Simulation summary

Compound & Space group & Case & Theory & Remark & Result \\
\hline
Cu$_4$BiAsP$_2$S$_4$ & Pm, #6 & - & PBEsol & - & density 5.275 g/cm³; mean distance to the nearest neighbour 2.240 Å; lattice constant a 5.333 Å; lattice constant b 3.804 Å; lattice constant c 11.30 Å; β of the conventional cell 90.09 ° \\
CrAu$_7$ & Fm$\bar{3}$m, #225 & Au$_{\mathrm{Cr}}^{0}$ defect, 32-site supercell & PBEsol & - & mean outward shift of the defect site's first shell of neighbours 0.032 Å; largest shift of a host atom 0.032 Å \\
PbCdSSe(11$\bar{2}$0) surface & R3m, #160 & thickness t = 4.2 Å & r²SCAN & doubtful: it includes the strain energy of another functional's geometry & surface energy 0.30 J/m² \\
ZrSeF2 & P4/mmm & - & PBEsol & - & lattice constant a 4.154 Å; lattice constant c 5.101 Å \\
Ni$_3$Al$_4$(001) surface & C2/m, #12 & thickness t = 13.6 Å & PBEsol & - & work function 4.46 eV \\
Hf$_2$TeSO$_{10}$ & Pmc2$_1$, #26 & - & LDA & - & calculated band gap 1.55 eV \\
Zn$_2$SSe(11$\bar{2}$0) surface & P3m1, #156 & thickness t = 5.8 Å & HSE06@PBE & - & calculated smallest direct gap 3.609 eV \\
wurtzite zinc monoxide(10$\bar{1}$0) surface & P6$_3$mc, #186 & thickness t = 8.4 Å & MACE-MPA-0 (machine-learned potential) & - & surface energy 0.88 J/m² \\
LiCd & P4/mmm, #123 & - & PBE & - & volume 18.4 Å³ per atom \\
BaMoAs2O8 & C2/m & - & PW91 & - & largest spin moment on one atom 1.380 μB \\
Sc3InN4 & P4/mmm & - & r²SCAN & - & calculated widest gap near the Fermi level 0.723 eV; calculated gap between filled and empty levels 0.723 eV \\
scheelite-type CaZnF$_4$(001) surface & - & thickness t = 5.5 Å & PET-MAD-S 1.6 (machine-learned potential) & - & surface energy 0.61 J/m² \\